α-cristobalite SiO2(101) with 4.9 single silanols per nm², band of the Si-O stretch of OH bonded to Si (one mode per cell) at the reacting site after the step O-SiMe3* + InMe3 → O-InMe2* + SiMe4 (earlier: SiMe3(NMe2) binds at O-H and loses NMe2 as HNMe2), 1.6 nm² cell | r²SCAN+rVV10 (remark: the product may have lower forms) | average bond length for the stretching mode: 1.627 Å | axial component of the bond's Cartesian interatomic force constant: 26.3 eV/Å²